{"formula": "Si(100)-(2×1):H with one H per dimer Si atom", "case": "recoil ejection of SiH from the surface, kick 50° from the outward normal at a random open azimuth to the group SiH as a whole, which has 3 Si-Si bonds to the surface and whose Si lies 1.39 Å below the highest atom, 1.18 nm² cell at 0 K, one trajectory after a recoil of 10.14 eV", "xc": "r²SCAN molecular dynamics", "SiH2 desorption angle, measured from the normal as it comes clear [degrees]": 78, "E_trans,∥(SiH2) on clearing the surface [eV]": 1.24, "kinetic part of the SiH2 rovibrational energy at escape [eV]": 0.37, "lattice kinetic energy as the departing SiH2 clears the slab [eV]": 0.72, "maximum atomic displacement in the slab as the SiH2 clears the surface [Å]": 1.89}
{"formula": "N-modified Mo(110) (1.2 N nm⁻² added to the bare surface)", "case": "recoil ejection of MoN from the surface, kick along the outward normal to the group MoN as a whole with ligands that it shared with its neighbours, which has 10 Mo-Mo and 3 N-Mo bonds to the surface and whose Mo lies 1.10 Å below the highest atom, 0.84 nm² cell at 0 K, one trajectory after a recoil of 9.319 eV", "xc": "r²SCAN molecular dynamics", "polar emission angle as the Mo comes clear of the surface [degrees]": 31, "surface-parallel component of the Mo kinetic energy at escape [eV]": 0.11, "substrate kinetic energy as the molybdenum atom escapes from the surface [eV]": 0.93, "maximum substrate atom displacement at the moment of Mo escape [Å]": 0.29}